Calculated properties

| crystal | symmetry | case | method | remark | result |
|---|---|---|---|---|---|
| (1 0 0)-oriented V3Ru5 surface | Pbam | 10.4 Å thick layer | HSE06 hybrid DFT | - | electron work function 4.07 eV |
| RbCrSe2 | P-3m1 | - | HSEsol | - | theoretical energy band gap 1.48 eV |
| orthorhombic magnesium silicon nitride | - | yttrium substituting for magnesium (Y_{Mg}), site fraction 1/8 | HSE06 hybrid DFT | - | substitutional energy 1.93 eV |
| (1 0 0)-oriented NbPd7 surface | I4/mmm | 3.9 Å thick layer | r2SCAN meta-GGA | - | DOS near EF (about ±0.2 eV) 0.585 states/eV per atom |
| (1 1 0)-oriented CsPdBr3 surface | C2/c | 19.0 Å thick layer | DFT-LDA | - | E_vac − E_VBM 5.13 eV |
| InBi (indium monobismuthide) | P63mc | (11-20) surface plane, 9.5 Å thick layer | WC | - | EA 3.71 eV |
| CdHfF6 | - | (001) film, about 8 Å thick, with Cl for the outermost F | GGA-PBEsol | - | theoretical energy band gap 3.65 eV |
| (0 1 0)-oriented TiCoAs surface | Pnma | 7.3 Å thick layer | vdW-DF-cx | - | theoretical energy band gap 0.00 eV |
| Zr2PdAl2 | P4/mbm | - | HSE12 | - | DOS near EF (about ±0.2 eV) 0.232 states/eV per atom |
| Au5Ag | P4/mmm | neutral silver vacancy (V_{Ag}), 24-atom simulation cell | GGA-PBEsol | - | DOS near EF (about ±0.4 eV) 0.305 states/eV per atom |
| Y3Sc4N7 | R-3m | strontium substituting for yttrium (Sr_{Y}) (site 1 of 2), site fraction 1/9 | HSE06 hybrid DFT | doubtful: it includes the strain energy of another functional's geometry | substitutional energy 4.68 eV |
| SrCoTeO5 | C2/c | - | HSE06 hybrid DFT | - | volume per atom 13.7 A^3/atom |
| (1 1 0)-oriented Ti3InAl2 surface | P4/mmm | 8.1 Å thick layer | HSE06 hybrid DFT | doubtful: it includes the strain energy of another functional's geometry | surface energy 1.72 J m-2 |
| PbSnSSe | P21/m | neutral Sn vacancy, 32-atom cell, from the pure elements | DFT-LDA | doubtful: it includes the strain energy of another functional's geometry | defect formation energy 1.69 eV |
| greenockite (cadmium monosulfide) | - | tungsten substituting for cadmium (W_{Cd}), site fraction 1/18 | r2SCAN meta-GGA | - | cell parameter a 4.152 Å; length of lattice vector c 6.765 Å; ⟨d⟩ from the doped site to its 4 NNs 2.337 Å; atomic volume change ΔΩ/Ω0 -0.585 % |
| HfS2 | - | Ti substituting for Hf in a sheet, 25% Ti | r2SCAN meta-GGA | - | theoretical largest energy gap near the Fermi level 1.086 eV; theoretical occupied-unoccupied gap 1.086 eV |